[r2SCAN+rVV10] one Sr atom on free-standing monolayer 1T-HfSe2 with one Se vacancy in the upper face, where it lands from above: QB(Sr) = 1.42 e, distance of closest approach between Sr and Se atoms = 3.10 Å, distance of closest approach between Sr and Hf atoms = 3.60 Å
[rev-vdW-DF2] one Sr atom on free-standing monolayer 1H-TaS2 with O in place of one S of the upper face, where it lands from below: QB(Sr) = 1.51 e, local magnetic moment on the Sr atom from Hirshfeld partitioning = 0.00 μ_B, total spin magnetic moment = 0.0 μ_B, distance of closest approach between Sr and S atoms = 2.71 Å